Simulation summary

When trigonal Rb₂KTa₃O₉ in P3m1 is calculated with r2SCAN meta-GGA, the heat of formation is -2.86 eV per atom. When tetragonal AuAgIn₄ in P4/mmm is calculated with r2SCAN meta-GGA, the heat of formation is -0.19 eV per atom.